Formula & Case & Method & Remark & EB(Hf 4f7/2) − EB(substrate Hf 4f7/2) [eV] \\
\hline
fluorinated m-HfO2(-111) at a coverage of 18.3 F atoms nm⁻² & surface Hf atom (bonded to 4 F and 4 O; 2.2 Å below the adsorbate-free surface's top heavy atom) beside reacted AlHMe2 (split into CH3Al (on F) and CH4 (with no bond to the surface)), coverage 0.76 per nm² & HSE06 ΔSCF on r2SCAN+rVV10 geometries & its lab check passed, but had no case like this; the surface is metastable, as it has a lower form; other products may be lower; less sure, as electrons probably drifted into a level that the hole pulls down; less sure for a transition metal in a compound & 1.01 \\